Simulation summary

Task: estimate the r2SCAN with half a core hole result for an O atom (neighbours Ga at 1.97 Å (which has 3 O), Zn at 2.01 Å (4 O), In at 2.15 Å (4 O), In at 2.32 Å (6 O); 2.5 Å from the defect) at an O vacancy (charge 0; the missing O was bonded to 1 In, 1 Ga and 1 Zn; nearest metals Ga at 1.5 Å, Zn at 1.6 Å, In at 2.2 Å, Zn at 3.3 Å and Zn at 3.4 Å) in amorphous oxide with a metal composition of In:Ga:Zn = 2:1:2 (remark: such values missed their lab check; a learned potential made the glass).
Answer: defect-induced shift of the same atom's O K-edge onset -1.46 eV and shift of the intensity-weighted mean energy of the O K-edge absorption vs. the same atom with the defect absent -0.32 eV

Q: What does DLPNO-CCSD(T)/CBS//B3LYP-D4 plus ωB97M-V/SMD solvation give for aqueous Si–Si hydrolysis of the silicon model cluster SiH₂(OH)–SiH₂SiH₃ (extra explicit H2O: 3, medium: pure water, mechanism: direct with no adduct) (remark: this method missed its lab check)?
A: The reactant-complex free energy at 25 °C, referenced to the free reactants is 17.4 kJ/mol, the free-energy barrier from the infinitely separated reactants to the first TS at 25 °C (Si–O bond formation, Si–Si bond rupture and H transfer) is 105.9 kJ/mol, the intermediate free energy referenced to the free reactants (bond broken, entering group bonded to the centre, 25 °C) is 80.1 kJ/mol, the Gibbs free energy of TS2 (2 H transfers) relative to the separated reactants at 25 °C is 85.9 kJ/mol and the ΔG of the product complex vs. separated reactants (25 °C) is -80.7 kJ/mol.

Task: estimate the DFT-r2SCAN result for a Ga atom (bonded to 4 O; to 5 O without the defect; 2.80 Å from the defect) at an O vacancy holding two H (charge +2; as one H on metal and a hydroxyl; the missing O was bonded to 1 Ga and 2 Zn; nearest metals Ga at 2.1 Å, Zn at 2.2 Å, Zn at 2.5 Å, Zn at 3.3 Å and Ga at 3.9 Å) in reduced-density amorphous InGaZnO₄ (ρ = 5.53 g cm⁻³) (remark: such values missed their lab check; a learned potential made the glass).
Answer: nuclear quadrupole coupling constant C_Q of ⁷¹Ga 19.4 MHz and electric field gradient asymmetry parameter 0.04

Task: estimate the r2SCAN+rVV10 result for the etch step (*O)3SiF + HF(g) → (*O)2SiF2 + *OH (HF breaking the Si-O back bond) on hydroxylated α-cristobalite SiO₂(101) surface with a single-silanol density of 4.9 OH/nm² (1.63 nm^2 surface supercell).
Answer: zero-point vibrational energy correction to the barrier from the adsorbed state -0.08 eV, ΔZPE‡ (separated reactants → TS) 0.00 eV, zero-point vibrational energy correction to the adsorption energy before reaction 0.08 eV and difference in zero-point vibrational energy between the product and the separated reactants 0.10 eV

Q: What does ωB97X-D3(BJ) give for gaseous BiMe2⁺ (singlet, cation of: dimethylbismuth)?
A: The zero-point energy is 1.941 eV.

Q: What does RPBE give for the fluorite CoSi₂ Σ11 (113)[1-10] symmetric tilt boundary with Si replacing Co (areal solute density 1.07 atoms/nm²) (remark: not checked against measurements; the solute's site lies off the boundary plane)?
A: The segregation energy from the same sort of site in bulk CoSi₂ (negative if bound) at the most stable site is 0.00 eV.

Q: What does DD-r2SCAN give for a defect pair of O-site F and O-site N in cubic Y₂O₃ (global-minimum configuration found for each charge state) (remark: not checked against measurements)?
A: The lowest eigenvalue of the elastic dipole tensor in charge state 0 (positive for lattice expansion) is 2.3 eV, the intermediate eigenvalue of the elastic dipole tensor in charge state 0 (positive for lattice expansion) is 3.3 eV and the largest principal value of the elastic dipole tensor in charge state 0 (positive for lattice expansion) is 5.5 eV.

Q: What does transition-state theory on ωB97M-V//r2SCAN+rVV10 give for H2 adsorbed on amorphous HfO2 with 6.7 OH per nm², carrying the product of MoCl5 → MoCl4* + Cl* (1.19 nm² cell, gas at 10 Pa) (remark: not checked against measurements; one patch of a glass that a learned potential made)?
A: The log₁₀ of the equilibrium fractional surface coverage of the undissociated molecule at 250 °C, reactions excluded is -8.0.

Q: What does r2SCAN-D4//ωB97X-D3(BJ) give for the gas-phase electron-impact dissociative ionization CHBr₂ + e⁻ → H⁺ + CBr₂ + 2e⁻ (remark: not checked against measurements)?
A: The thermodynamic threshold energy at 0 K is 17.40 eV.

Task: estimate the DFT-r2SCAN result for an O atom (bonded to 1 Ga and 2 Zn; 3.68 Å from the defect) at interstitial H (charge -1; as a hydroxyl; nearest metals Zn at 2.4 Å, Zn at 2.4 Å, Zn at 2.6 Å, Ga at 2.7 Å and Ga at 2.8 Å) in amorphous oxide with a metal composition of In:Ga:Zn = 1:3:6 (remark: such values missed their lab check; a learned potential made the glass; metals trap two of the electrons, and in HSE06 such forms are almost never as stable as charge +1; includes a lasting rearrangement of the glass).
Answer: oxygen-17 quadrupolar coupling C_Q 5.61 MHz and electric field gradient asymmetry parameter 0.47

Q: What does r2SCAN-D4//ωB97X-D3(BJ) give for the gas-phase dissociative electron attachment e⁻ + 2-C4F6 → CF3CCCF2⁻ + F (parent molecule: hexafluoro-2-butyne) (remark: not checked against measurements)?
A: The thermodynamic threshold energy at 0 K is 2.58 eV.

Q: What does rev-vdW-DF2 give for the dissociation of Mo(NH₃)(CO)* into Mo(CO)* and NH₃* on Mo/N-terminated β-Mo₂N(001)?
A: The transition-state Mo–N bond length for the bond being broken is 3.16 Å, the transition-state imaginary-mode wavenumber with immobile slab atoms, sign dropped is 167 cm^-1, the transition-state net Bader charge of the adsorbate is -0.45 e and the ZPE correction to the forward barrier is -0.10 eV.